orthorhombic ErAgSe₂ [#19] by r²SCAN (remark: 4f levels left out) → linear pressure coefficient of E_g -48.4 meV/GPa, calculated derivative of the band gap with respect to ln V 2.84 eV, calculated direct-gap volume deformation potential a_V 2.84 eV, modulus of hydrostatic compression 58.7 GPa
monoclinic TlSrVS₄ [#11] by r2SCAN+rVV10 → linear pressure coefficient of E_g -55.8 meV/GPa, calculated derivative of the band gap with respect to ln V 1.36 eV, calculated direct-gap volume deformation potential a_V 0.60 eV, modulus of hydrostatic compression 24.3 GPa
alpha-silver metavanadate by r²SCAN → linear pressure coefficient of E_g -40.1 meV/GPa, calculated derivative of the band gap with respect to ln V 1.43 eV, calculated direct-gap volume deformation potential a_V 2.34 eV, modulus of hydrostatic compression 35.7 GPa
SrSi(PO4)2 [C2/m] by r²SCAN → linear pressure coefficient of E_g 66.1 meV/GPa, calculated derivative of the band gap with respect to ln V -5.48 eV, calculated direct-gap volume deformation potential a_V -6.15 eV, modulus of hydrostatic compression 83.0 GPa
C4H6N10 [P21/c] by r2SCAN+rVV10 → linear pressure coefficient of E_g -98.6 meV/GPa, calculated derivative of the band gap with respect to ln V 2.11 eV, calculated direct-gap volume deformation potential a_V 2.25 eV, modulus of hydrostatic compression 21.4 GPa
orthorhombic rubidium tetrafluoroaluminate (RbAlF₄) [#59] by r²SCAN → linear pressure coefficient of E_g 124 meV/GPa, calculated derivative of the band gap with respect to ln V -6.24 eV, calculated direct-gap volume deformation potential a_V -6.76 eV, modulus of hydrostatic compression 50.1 GPa
orthorhombic MgMnSnO₄ [#74] by r2SCAN+U → linear pressure coefficient of E_g 12.8 meV/GPa, calculated derivative of the band gap with respect to ln V -1.85 eV, calculated direct-gap volume deformation potential a_V -1.94 eV, logarithmic derivative of the magnetic moment with respect to volume 0.03, modulus of hydrostatic compression 144 GPa
BiAlO4 [Cmmm] by r²SCAN → linear pressure coefficient of E_g 44.6 meV/GPa, calculated derivative of the band gap with respect to ln V -8.59 eV, calculated direct-gap volume deformation potential a_V -8.59 eV, modulus of hydrostatic compression 193 GPa